Computed values

formula & system & method & remark & initial-state O 1s binding-energy shift (relative to its element's mean in the defect-free film) [eV] & initial-state O 1s binding-energy shift (relative to the same atom without the defect) [eV] \\
\hline
glassy Ga$_{2}$O$_{3}$ & O atom (neighbours Ga at 1.85 Å (which has 4 O), Ga at 1.89 Å (4 O), Ga at 2.07 Å (5 O); 2.68 Å from the defect) at interstitial H (charge -1; as H on metal; nearest metals Ga at 1.6 Å, Ga at 2.3 Å, Ga at 3.0 Å, Ga at 3.1 Å and Ga at 3.2 Å) & DFT-r2SCAN & not checked against measurements; a learned potential made the glass; usually not the lowest form at this charge; without the cell's charged background, about 0.2 eV higher per unit of positive charge; with the core hole its sign may differ & -0.16 & 0.94 \\
amorphous In-Ga oxide (In:Ga = 1:2) & O atom (bonded to 4 Ga; 3.88 Å from the defect) at interstitial H (charge -1; as H on metal; nearest metals Ga at 1.7 Å, Ga at 1.9 Å, In at 3.3 Å, Ga at 3.4 Å and Ga at 3.4 Å) & DFT-r2SCAN & not checked against measurements; a learned potential made the glass; usually not the lowest form at this charge; without the cell's charged background, about 0.2 eV higher per unit of positive charge; with the core hole its sign may differ & 0.91 & -0.01 \\
glassy InGaZnO$_{4}$ & O atom (bonded to 2 In, 1 Ga and 1 Zn; 3.66 Å from the defect) at an O vacancy holding one H (charge -1; as H on metal; the missing O was bonded to 3 In and 1 Zn; nearest metals In at 2.1 Å, In at 2.1 Å, In at 2.4 Å, Zn at 2.4 Å and Zn at 3.0 Å) & DFT-r2SCAN & not checked against measurements; a learned potential made the glass; it may ionize in a larger cell; metals trap two of the electrons, and in HSE06 such forms are almost never as stable as charge +1; without the cell's charged background, about 0.2 eV higher per unit of positive charge; with the core hole its sign may differ & 0.10 & -0.13 \\
amorphous Ga-Zn oxide (Ga:Zn = 2:1) & O atom (bonded to 2 Ga and 1 Zn; 3.88 Å from the defect) at interstitial H (charge -1; as a hydroxyl; nearest metals Ga at 2.3 Å, Zn at 2.4 Å, Ga at 2.5 Å, Ga at 2.5 Å and Zn at 2.7 Å) & DFT-r2SCAN & not checked against measurements; a learned potential made the glass; metals trap two of the electrons; includes a lasting rearrangement of the glass; without the cell's charged background, about 0.2 eV higher per unit of positive charge; with the core hole its sign may differ & -0.32 & 0.12 \\
amorphous gallium-zinc oxide (1:1 Ga:Zn) & O atom (bonded to 2 Ga and 1 Zn; 3.90 Å from the defect) at interstitial H (charge +1; as a hydroxyl; nearest metals Ga at 2.4 Å, Ga at 2.5 Å, Zn at 2.8 Å, Zn at 2.8 Å and Ga at 3.0 Å) & DFT-r2SCAN & not checked against measurements; a learned potential made the glass; without the cell's charged background, about 0.2 eV higher per unit of positive charge; with the core hole its sign may differ & 0.35 & 0.29 \\
amorphous In-Ga-Zn-O (In:Ga:Zn = 2:1:1) & O atom (bonded to 3 In; 2.98 Å from the defect) at an O vacancy with one H 2.6 Å away (charge -1; as H on metal; the missing O was bonded to 3 In; the metals nearest to the vacant site are In at 1.7 Å, In at 1.8 Å, In at 2.3 Å, In at 3.1 Å and Ga at 3.4 Å) & DFT-r2SCAN & not checked against measurements; a learned potential made the glass; it may ionize in a larger cell; metals trap two of the electrons, and in HSE06 such forms are almost never as stable as charge +1; without the cell's charged background, about 0.2 eV higher per unit of positive charge; with the core hole its sign may differ & -0.57 & 0.05 \\
amorphous In-Ga-Zn-O (In:Ga:Zn = 3:2:1) & O atom (bonded to 1 In, 1 Ga and 1 Zn; 2.71 Å from the defect) at an O vacancy (charge 0; the missing O was bonded to 1 In, 2 Ga and 1 Zn; nearest metals In at 1.6 Å, Ga at 1.6 Å, Ga at 2.7 Å, Zn at 3.1 Å and Ga at 3.2 Å) & DFT-r2SCAN & not checked against measurements; a learned potential made the glass; the structure isn't a minimum in HSE06; with the core hole its sign may differ & -0.12 & 0.05 \\
amorphous indium-zinc oxide (1:2 In:Zn) & O atom (bonded to 2 In and 2 Zn; to 2 In and 3 Zn without the defect; 2.95 Å from the defect) at interstitial H (charge +1; as a hydroxyl; nearest metals Zn at 2.2 Å, In at 2.5 Å, In at 2.7 Å, Zn at 2.8 Å and Zn at 2.9 Å) & DFT-r2SCAN & not checked against measurements; a learned potential made the glass; without the cell's charged background, about 0.2 eV higher per unit of positive charge; with the core hole its sign may differ & -0.13 & -0.02 \\
amorphous indium-zinc oxide (1:5 In:Zn) & O atom (bonded to 4 Zn; 3.35 Å from the defect) at an O vacancy (charge +2; the missing O was bonded to 1 In and 3 Zn; nearest metals Zn at 2.4 Å, Zn at 2.5 Å, Zn at 2.7 Å, Zn at 3.1 Å and In at 3.1 Å) & DFT-r2SCAN & not checked against measurements; a learned potential made the glass; includes a lasting rearrangement of the glass; without the cell's charged background, about 0.2 eV higher per unit of positive charge; with the core hole its sign may differ & 0.12 & 0.29 \\
amorphous In-Ga-Zn-O (In:Ga:Zn = 1:3:6) & O atom (bonded to 1 Ga and 2 Zn; 3.17 Å from the defect) at interstitial H (charge -1; as H on metal; nearest metals Zn at 1.6 Å, Zn at 1.9 Å, Zn at 2.7 Å, Ga at 2.9 Å and Zn at 3.3 Å) & DFT-r2SCAN & not checked against measurements; a learned potential made the glass; usually not the lowest form at this charge; includes a lasting rearrangement of the glass; without the cell's charged background, about 0.2 eV higher per unit of positive charge; with the core hole its sign may differ & -0.39 & -0.01 \\
amorphous In-Ga-Zn-O (In:Ga:Zn = 2:1:3) & O atom (bonded to 2 In and 2 Zn; to 2 In and 1 Zn without the defect; 3.34 Å from the defect) at an O vacancy holding two H (charge +2; as one H on metal and a hydroxyl; the missing O was bonded to 4 In; nearest metals In at 2.2 Å, In at 2.2 Å, In at 2.5 Å, Zn at 3.0 Å and In at 3.1 Å) & DFT-r2SCAN & not checked against measurements; a learned potential made the glass; includes a lasting rearrangement of the glass; without the cell's charged background, about 0.2 eV higher per unit of positive charge; with the core hole its sign may differ & 0.33 & 0.55 \\
amorphous In-Ga-Zn oxide (In:Ga:Zn = 1:1:4) & O atom (bonded to 1 In, 2 Ga and 1 Zn; 3.87 Å from the defect) at interstitial H (charge -1; as a hydroxyl; nearest metals Zn at 2.4 Å, Ga at 2.6 Å, Zn at 2.6 Å, Ga at 2.7 Å and Zn at 2.8 Å) & DFT-r2SCAN & not checked against measurements; a learned potential made the glass; the structure isn't a minimum in HSE06; it may ionize in a larger cell; metals trap two of the electrons, and in HSE06 such forms are almost never as stable as charge +1; includes a lasting rearrangement of the glass; without the cell's charged background, about 0.2 eV higher per unit of positive charge; with the core hole its sign may differ & 0.18 & -0.42 \\
amorphous gallium-zinc oxide (5:1 Ga:Zn) & O atom (bonded to 3 Ga; 3.00 Å from the defect) at an O vacancy (charge 0; the missing O was bonded to 3 Ga; nearest metals Ga at 1.5 Å, Ga at 1.6 Å, Ga at 2.2 Å, Ga at 3.1 Å and Zn at 3.5 Å) & DFT-r2SCAN & not checked against measurements; a learned potential made the glass; with the core hole its sign may differ & -0.10 & -0.09 \\
amorphous Ga-Zn oxide (Ga:Zn = 1:2) & O atom (bonded to 1 Ga and 3 Zn; to 4 Zn without the defect; 3.80 Å from the defect) at interstitial H (charge -1; as a hydroxyl; nearest metals Ga at 2.4 Å, Ga at 2.6 Å, Zn at 2.6 Å, Zn at 2.8 Å and Zn at 3.0 Å) & DFT-r2SCAN & not checked against measurements; a learned potential made the glass; metals trap two of the electrons, and in HSE06 such forms are almost never as stable as charge +1; without the cell's charged background, about 0.2 eV higher per unit of positive charge; with the core hole its sign may differ & -0.01 & -0.20 \\
amorphous In-Ga oxide (In:Ga = 1:5) & O atom (bonded to 1 In and 2 Ga; 3.51 Å from the defect) at an O vacancy (charge +2; the missing O was bonded to 3 Ga; nearest metals Ga at 1.7 Å, Ga at 2.1 Å, Ga at 2.2 Å, Ga at 2.5 Å and Ga at 3.3 Å) & DFT-r2SCAN & not checked against measurements; a learned potential made the glass; without the cell's charged background, about 0.2 eV higher per unit of positive charge; with the core hole its sign may differ & -0.44 & -0.09 \\